Computed values

With HSE06, we obtain for CdIn2Br4 (Pbam, no. 55) a calculated least direct gap of 2.51 eV and a calculated band gap with spin-orbit coupling of 2.48 eV.

With r²SCAN, we obtain for Ir2ZnB2 (I4/mmm) a shear modulus of 123 GPa, a Young's modulus of 317 GPa, a Poisson ratio of 0.29, a density of 14.1 g/cm³, a hydrostatic bulk modulus of 247 GPa and a universal anisotropy index of 0.25.

Calculations on CsTl2In3Br6 (C2/m, no. 12) with r2SCAN+rVV10 yield an energy above hull of 38 meV/atom, a cohesive energy of 2.86 eV/atom, a density of 5.79 g/cm³ and a formation energy with spin-orbit coupling of -0.968 eV/atom.

With r²SCAN, we obtain for Y4Ti3SnO14 (R-3m, no. 166) an energy above hull of 10 meV/atom, a cohesive energy of 6.79 eV/atom, a density of 5.31 g/cm³ and a formation energy with spin-orbit coupling of -3.442 eV/atom.

Calculations on C5H11MnNO6 (Cc, no. 9) with r2SCAN+U+rVV10 yield a shear modulus of 9.1 GPa, a Young's modulus of 24.4 GPa, a Poisson ratio of 0.34, a density of 1.77 g/cm³, a hydrostatic bulk modulus of 24.1 GPa and a universal anisotropy index of 2.3.

Calculations on Mg5Zn2Ga5 (C2/m, no. 12) with r²SCAN yield a width of hyperbolic range of 0.00 eV and a mean interband ε2 from 800 to 2500 nm of 59.

With r²SCAN, we obtain for ZrAuIn (F-43m) an energy above hull of 0.0 meV/atom, a cohesive energy of 4.45 eV/atom, a density of 9.90 g/cm³ and a formation energy with spin-orbit coupling of -0.659 eV/atom.

With r2SCAN+rVV10 shifted to the HSE06 gap, we obtain for FrZnCmSe3 (Cmcm, no. 63) an onset of direct absorption at 1 per μm of 3.13 eV, a calculated onset above band gap of 0.17 eV, an onset of direct absorption at 10 per μm of 3.46 eV, a direct absorption at 589 nm of 0.00 per μm and an efficiency of an ideal solar cell 0.5 μm thick by direct absorption of 3.5 %.

Calculations on K2AgI3 (Pnma, no. 62) with r2SCAN+rVV10 yield a distance to the next valence band of 0.00 eV.

Calculations on Mg2CdBr6·12H2O (R-3, no. 148) with r2SCAN+rVV10 yield an electrons per atom (filled shells, Br 4p) of 5.6 and a band centre from the valence band top (filled shells, Br 4p) of -0.69 eV.

Calculations on Cu5ZnO8 (F-43m, no. 216) with r²SCAN yield a formation energy of -0.78 eV per atom.

With r2SCAN+rVV10, we obtain for C13H14N6O3 (P-1, no. 2) an energy above hull of 344 meV/atom, a cohesive energy of 4.79 eV/atom and a density of 1.40 g/cm³.

Calculations on Ni2Pd8Ag (C2/m, no. 12) with r²SCAN yield a nearest neighbours (Ni–Pd) of 2.60 Å and a nearest neighbours (Pd–Ag) of 2.74 Å.

Calculations on CuSnSbSe3 (P2_1/m, no. 11) with HSE06 yield a calculated band gap of 0.70 eV.

With r²SCAN, we obtain for Y6Mg5Sn (Cmmm, no. 65) a resistivity times mean free path along worst axis of 26.8 ×10⁻¹⁶ Ω m².

Calculations on LaPt2Ga (Pnma, no. 62) with r²SCAN yield a colour CIELAB (L*) of 79, a colour CIELAB (a*) of 0.00, a colour CIELAB (b*) of 5 and a colour CIELAB (C*) of 5.